First-principles data

At the r2SCAN molecular dynamics level, the recoil ejection of F from the surface of F-modified Al(111) (29.0 F nm⁻² added to the bare surface) (kick along the outward normal to the F atom, which has 2 F-Al bonds to the surface and is outermost, 0.83 nm² cell at 0 K) (remark: not checked against measurements; the fragment may still share charge with the slab where its flight was stopped) shows an outward kinetic energy of escaped fluorine (estimated, 10.41 eV recoil) of 0.12 eV. At the r2SCAN molecular dynamics level, the recoil ejection of F from the surface of originally bare monoclinic HfO₂(1̄11) on which O has been replaced by 2 F at 0.8 per nm² (kick along the outward normal to the F atom, which has 3 F-Hf bonds to the surface and is outermost, 1.31 nm² cell at 0 K) (remark: not checked against measurements; it probably comes clear as an ion, and the cost of making it neutral is counted) shows an outward kinetic energy of escaped fluorine (estimated, 7.889 eV recoil) of 0.12 eV.